Q: What does r²SCAN+rVV10 give for tetragonal RuPt2Ni2Al5 (110) (#99) (8.5 Å thick film)?
A: The near-Fermi-level density of states (DOS, window half-width ≈ 0.2 eV) is 0.429 states/eV per atom.

Q: What does hybrid DFT (HSE06) give for monoclinic Ba2Mg2Ga (#15)?
A: The near-Fermi-level density of states (DOS, window half-width ≈ 0.2 eV) is 0.502 states/eV per atom.

Q: What does DFT (r2SCAN) give for trigonal CaScCu2Ge2 (11-20) (#164) (4.2 Å thick film)?
A: The near-Fermi-level density of states (DOS, window half-width ≈ 0.2 eV) is 0.581 states/eV per atom.

Task: estimate the r²SCAN+SOC result for trigonal BaSrPd2P2 (11-20) (#164) (8.3 Å thick film).
Answer: near-Fermi-level density of states (DOS, window half-width ≈ 0.2 eV) 0.679 states/eV per atom

Task: estimate the r²SCAN+D3(BJ) result for a sheet of HfZrNbS6 (P312) (2 layers).
Answer: near-Fermi-level density of states (DOS, window half-width ≈ 0.2 eV) 0.495 states/eV per atom

Task: estimate the HISS result for tetragonal Y3PdCu2 (110) (#123) (4.9 Å thick film).
Answer: near-Fermi-level density of states (DOS, window half-width ≈ 0.2 eV) 0.714 states/eV per atom

Task: estimate the r²SCAN+SOC result for tetragonal Ti4VIr3 (100) (#139) (4.3 Å thick film) (remark: doubtful).
Answer: near-Fermi-level density of states (DOS, window half-width ≈ 0.2 eV) 0.854 states/eV per atom, maximum atom-resolved spin moment 2.493 μB and maximum absolute m_orb over all atomic sites 0.020 μB

Task: estimate the hybrid DFT (HSE06) result for tetragonal Nb4CrN5 (#87).
Answer: near-Fermi-level density of states (DOS, window half-width ≈ 0.2 eV) 0.271 states/eV per atom, spin polarization ratio near the Fermi energy 13.50 % and maximum atom-resolved spin moment 2.582 μB

Task: estimate the DFT (PBEsol) result for the (110) surface of TiNb2Mo3 (P4/mmm) (4.5 Å film).
Answer: near-Fermi-level density of states (DOS, window half-width ≈ 0.2 eV) 1.513 states/eV per atom

Q: What does r²SCAN+SOC give for hexagonal TiNb2C (10-10) (#194) (13.3 Å thick film)?
A: The near-Fermi-level density of states (DOS, window half-width ≈ 0.2 eV) is 1.042 states/eV per atom.

Task: estimate the hybrid DFT (HSE06) result for rhombohedral ScHf2Rh4Zn (10-10) (#166) (5.2 Å thick film) (remark: doubtful).
Answer: near-Fermi-level density of states (DOS, window half-width ≈ 0.2 eV) 0.435 states/eV per atom

Task: estimate the HSE12 result for the (100) surface of Pd3Au3Cu2 (Immm) (9.8 Å film).
Answer: near-Fermi-level density of states (DOS, window half-width ≈ 0.2 eV) 0.194 states/eV per atom